Computed values

[r2SCAN+U] Ba4Fe4O9 (space group #10): density = 5.75 g cm⁻³
[r2SCAN+rVV10] Tl2PbCdSe4 (space group #23): density = 8.25 g cm⁻³, E_hull (compound itself excluded from the hull) = 72 meV per atom, cohesive energy = 2.96 eV atom⁻¹
[r2SCAN+U] ordered Ba0.5Sr0.5Fe2O4 (space group #162): density = 4.59 g cm⁻³, E_hull (compound itself excluded from the hull) = -20 meV per atom
[r2SCAN+rVV10] La2MoN4 (space group #4): density = 6.03 g cm⁻³, E_hull (compound itself excluded from the hull) = 116 meV per atom
[DFT-r2SCAN] BaCrRuH6 (space group #9): density = 4.79 g cm⁻³, E_hull (compound itself excluded from the hull) = 36 meV per atom, cohesive energy = 3.19 eV atom⁻¹
[DFT-r2SCAN] KLi2Bi (space group #166): density = 3.68 g cm⁻³, cohesive energy = 2.17 eV atom⁻¹
[r2SCAN+D4] As4S4·2H2O (space group #1): density = 2.95 g cm⁻³
[DFT-r2SCAN] Na3CrCl6 (space group P-31c): density = 2.30 g cm⁻³, E_hull (compound itself excluded from the hull) = 2 meV per atom, cohesive energy = 3.32 eV atom⁻¹
[DFT-r2SCAN] Mg2AlSi2N5 (space group #4): density = 3.17 g cm⁻³, E_hull (compound itself excluded from the hull) = 30 meV per atom, cohesive energy = 5.42 eV atom⁻¹
[DFT-r2SCAN] ordered LiSr0.5Ca0.5P (space group #164): density = 2.73 g cm⁻³, E_hull (compound itself excluded from the hull) = 10 meV per atom, cohesive energy = 3.47 eV atom⁻¹
[DFT-PBE] monoclinic potassium hexaiodotellurate (space group #14): density = 3.91 g cm⁻³, E_hull (compound itself excluded from the hull) = -25 meV per atom, cohesive energy = 2.10 eV atom⁻¹
[r2SCAN+U] rhombohedral lanthanum chromite: density = 6.75 g cm⁻³, E_hull (compound itself excluded from the hull) = -125 meV per atom [experiment: LaCrO3 (perovskite, Pnma): density = 6.74 g/cm³]